{"compound": "Sr4Ru2CoNiSi4", "space_group": "P1", "method": "GGA-PBEsol", "density of states within about 0.4 eV of the Fermi level [states/eV per atom]": 0.615, "energy relative to the I-42m order [meV/atom]": 3.082}